NbCoSi (space group F-43m), +1.5% uniaxial strain along [111]; DFT (PBEsol); lowest zone-center optical phonon frequency (negative if imaginary): 282.9 cm-1
mercury peroxide (space group Pa3̄, #205), at 10 GPa; r2SCAN meta-GGA; lowest zone-center optical phonon frequency (negative if imaginary): 15.49 cm-1
CaMnO₈S₂ (space group C2/m, #12), constrained to the CaCoS₂O₈ lattice; HSE06 hybrid DFT; lowest zone-center optical phonon frequency (negative if imaginary): -43.10 cm-1
Au2In2BiSb (space group P-4m2); r2SCAN meta-GGA; lowest zone-center optical phonon frequency (negative if imaginary): 38.16 cm-1
Cd₃Hg₂S₄Se (space group R3m, #160), under biaxial strain of +3% in the (0001) plane; DFT (PBEsol); lowest zone-center optical phonon frequency (negative if imaginary): 21.58 cm-1
CaCu intermetallic (space group Cmcm, #63), constrained to the SrCu lattice; SevenNet-0 (machine-learned potential); lowest zone-center optical phonon frequency (negative if imaginary): 85.50 cm-1
ordered Mg₀.₇₅Hg₀.₂₅O (space group Pmm2, #25); DFT (PBEsol); lowest zone-center optical phonon frequency (negative if imaginary): 31.05 cm-1
sodium cerium selenide NaCeSe₂ (space group R3̄m, #166); DFT-LDA; lowest zone-center optical phonon frequency (negative if imaginary): 120.8 cm-1